DFT results

Task: estimate the DFT (PBEsol) result for tetragonal Al2Ag2Sr(110) [P4/nmm, no. 129] (8.8 Å thick film).
Answer: average DOS within approximately ±0.2 eV of the Fermi level 0.593 states/eV per atom

Q: What does r2SCAN+D4 give for a neutral In vacancy (VIn) (site 4 of 6) in monoclinic In3N2As [Cm, no. 8] (36 atoms per supercell)?
A: The average DOS within approximately ±0.4 eV of the Fermi level is 0.246 states/eV per atom.